Relaxed structures from a DFT study of B on Si's site next to N on O's site in Si2N2O (Cmc21)

They can include metastable forms, forms that only their symmetry keeps from distorting, and reference structures, such as a clean host or a free molecule. Many lattices were held, and may come from another functional. Learned potentials proposed many of the starting structures, and made any amorphous part.

A supercell with the defect (1 B, 65 N, 31 O and 63 Si atoms, charge +1, net moment 1 μB), relaxed in HSE06:
160
Lattice="4.4423 8.2515 -9.7118 -4.4423 -8.2515 -9.7118 -13.327 -2.7505 0" pbc="T T T"
N -2.052 -0.559 -18.717
Si -1.609 -0.77 -17.055
Si -11.765 -3.587 -16.991
Si -7.291 -0.829 -17.01
O -13.35 -3.858 -16.881
O -8.892 -1.15 -16.854
Si -10.451 -0.805 -16.893
N -2.482 -2.04 -16.263
N -11.383 -2.071 -16.235
N -6.406 -2.076 -16.239
N -6.948 0.676 -16.246
N -1.95 0.691 -16.233
Si -10.462 -4.677 -14.566
Si -7.306 -4.679 -14.552
Si -6.015 -1.924 -14.57
Si -2.864 -1.903 -14.589
Si -7.31 0.823 -14.57
Si -1.58 0.831 -14.567
Si -11.763 -1.921 -14.546
Si -10.459 0.85 -14.533
O -8.887 -4.365 -14.34
O -4.441 -1.598 -14.348
O -8.882 1.15 -14.321
O -0.005 1.152 -14.33
N -10.845 -6.181 -13.815
N -11.381 -3.429 -13.81
N -6.391 -3.428 -13.81
N -2.493 -3.413 -13.822
N -10.832 -0.674 -13.81
N -6.939 -0.684 -13.815
N -1.949 -0.674 -13.809
N -6.385 2.066 -13.822
N -2.5 2.071 -13.814
Si -2.884 -3.556 -12.157
Si -6.016 1.901 -12.153
Si -1.572 4.664 -12.15
Si -10.469 -6.32 -12.145
Si -7.323 -6.328 -12.104
Si -11.757 -3.576 -12.134
Si -6.02 -3.583 -12.141
Si -10.456 -0.828 -12.133
Si -7.312 -0.841 -12.143
Si -1.574 -0.822 -12.138
Si -2.869 1.922 -12.142
Si 1.573 4.675 -12.126
O -8.902 -6.634 -11.902
O -13.33 -3.902 -11.898
O -4.443 -3.902 -11.906
O -8.885 -1.155 -11.902
O -4.444 1.607 -11.895
O 0 4.353 -11.895
N -15.278 -7.553 -11.383
N -11.383 -7.57 -11.39
N -10.835 -4.816 -11.382
N -6.94 -4.817 -11.387
N -11.385 -2.066 -11.385
N -6.39 -2.079 -11.384
N -2.497 -2.066 -11.373
N -10.828 0.681 -11.38
N -6.933 0.665 -11.388
N -1.951 0.681 -11.378
N -6.413 3.41 -11.392
N -2.489 3.425 -11.384
N 1.952 6.173 -11.368
Si -16 -10.285 -9.769
B -6.635 -7.53 -9.738
Si -11.725 -7.436 -9.717
Si -14.883 -7.306 -9.742
Si -10.442 -4.673 -9.712
Si -7.288 -4.729 -9.716
Si -6.028 -1.955 -9.71
Si -11.75 -1.918 -9.711
Si -2.886 -1.892 -9.705
Si -10.449 0.837 -9.71
Si -7.311 0.795 -9.716
Si -1.571 0.832 -9.707
Si -5.993 3.508 -9.732
Si -2.859 3.567 -9.713
Si -1.576 6.308 -9.721
Si 1.568 6.338 -9.712
O -8.863 -4.4 -9.461
O -4.459 -1.61 -9.461
O -8.874 1.143 -9.473
O 0.002 1.138 -9.465
O -4.442 3.885 -9.492
O -0.009 6.62 -9.476
O -13.32 -7.178 -9.449
N -11.358 -8.937 -8.964
N -6.952 -6.296 -9.011
N -3.56 -6.254 -8.972
N -10.844 -6.179 -8.958
N -6.371 -3.478 -8.959
N -11.355 -3.423 -8.957
N -10.839 -0.666 -8.955
N -6.952 -0.712 -8.957
N -6.38 2.034 -8.956
N -6.902 4.78 -8.96
N -1.962 4.815 -8.95
N -15.369 -8.863 -8.918
N -2.484 -3.394 -8.929
N -1.96 -0.667 -8.94
N -2.491 2.069 -8.944
N 1.986 4.852 -8.949
Si -7.312 -6.352 -7.311
Si -10.46 -6.331 -7.289
Si -11.745 -3.574 -7.291
Si -6.012 -3.586 -7.284
Si -10.463 -0.818 -7.285
Si -7.321 -0.84 -7.283
Si -1.566 -0.814 -7.27
Si -6.016 1.909 -7.277
Si -2.863 1.923 -7.269
Si -1.572 4.668 -7.28
Si 1.583 4.695 -7.288
Si -2.871 -3.541 -7.249
O -8.889 -6.662 -7.057
O -13.319 -3.891 -7.057
O 0.008 4.376 -7.057
O -4.435 -3.861 -7.009
O -8.894 -1.143 -7.035
O -4.441 1.619 -7.03
N -6.934 -4.841 -6.555
N -15.278 -7.55 -6.5
N -10.833 -4.824 -6.535
N -11.38 -2.065 -6.529
N -6.4 -2.081 -6.53
N -2.473 -2.05 -6.489
N -10.835 0.693 -6.532
N -6.938 0.67 -6.529
N -1.947 0.683 -6.501
N -6.415 3.425 -6.528
N -2.48 3.424 -6.511
Si -10.451 -4.678 -4.868
Si -7.309 -4.681 -4.876
Si -11.757 -1.922 -4.863
Si -6.014 -1.928 -4.861
Si -10.46 0.843 -4.868
Si -7.315 0.821 -4.858
Si -2.863 -1.893 -4.815
Si -1.572 0.833 -4.827
O -8.881 -4.351 -4.633
O -4.445 -1.593 -4.609
O -8.888 1.146 -4.613
O 0.005 1.147 -4.597
N -11.384 -3.438 -4.11
N -6.385 -3.442 -4.113
N -2.492 -3.412 -4.08
N -10.838 -0.668 -4.107
N -6.943 -0.687 -4.104
N -2.479 2.073 -4.061
N -1.96 -0.647 -4.028
Si -11.765 -3.603 -2.453
Si -10.436 -0.795 -2.457
Si -7.301 -0.83 -2.433
Si -1.605 -0.783 -2.338
O -8.882 -1.132 -2.172
O -13.337 -3.803 -2.138
N -11.336 -2.079 -1.704
N -6.397 -2.081 -1.679
N -2.075 0.67 -1.496
